Simulation summary

A neutral silicon-site vacancy (site 3 of 3) in tetragonal Ge4Si3 (I-4m2) (28-atom supercell, Si-rich conditions) was studied in rev-vdW-DF2 (remark: doubtful: it includes the strain energy of another functional's geometry), where its formation energy equals 2.20 eV.